DFT results

Within r2SCAN, Al9Ga2Zn in P4/mmm is found to have an elastic constant C11 of 128 GPa, an elastic constant C12 of 61.3 GPa, an elastic constant C13 of 64.0 GPa, an elastic constant C33 of 130 GPa, an elastic constant C44 of 32.3 GPa and an elastic constant C66 of 30.6 GPa.

Fe2Ir in C2/m was studied in r2SCAN, where its elastic constant C11 equals 301 GPa, its elastic constant C12 equals 162 GPa, its elastic constant C13 equals 154 GPa, its elastic constant C22 equals 283 GPa, its elastic constant C23 equals 191 GPa and its elastic constant C33 equals 316 GPa.

PbSeO4 in P2_1/c was studied in r2SCAN, where its elastic constant C11 equals 111 GPa, its elastic constant C12 equals 34.9 GPa, its elastic constant C13 equals 32.6 GPa, its elastic constant C22 equals 103 GPa, its elastic constant C23 equals 40.5 GPa and its elastic constant C33 equals 93.1 GPa.

Within r2SCAN+rVV10, CaInBr3 in Cmcm is found to have an elastic constant C11 of 40.6 GPa, an elastic constant C12 of 18.6 GPa, an elastic constant C13 of 15.9 GPa, an elastic constant C22 of 27.6 GPa, an elastic constant C23 of 17.1 GPa and an elastic constant C33 of 45.1 GPa.

Within r2SCAN, YLa2CaS4 in P2/m is found to have an elastic constant C44 of 68.0 GPa, an elastic constant C55 of 67.5 GPa, an elastic constant C66 of 48.3 GPa, an elastic constant C15 of -25.0 GPa, an elastic constant C25 of 25.4 GPa and an elastic constant C35 of -0.6 GPa.

Within r2SCAN, CrCuO4 in C2/c is found to have an elastic constant C46 of -1.1 GPa.

Within r2SCAN+U, Rb2Co(SeO4)2·6H2O Tutton's salt is found to have an elastic constant C44 of 8.8 GPa, an elastic constant C55 of 13.4 GPa, an elastic constant C66 of 5.7 GPa, an elastic constant C15 of -5.2 GPa, an elastic constant C25 of 1.3 GPa and an elastic constant C35 of -2.3 GPa.

In3AgSr2 in Cm was studied in r2SCAN, where its elastic constant C44 equals 27.5 GPa, its elastic constant C55 equals 22.1 GPa, its elastic constant C66 equals 28.3 GPa, its elastic constant C15 equals 2.9 GPa, its elastic constant C25 equals 6.0 GPa and its elastic constant C35 equals 0.8 GPa.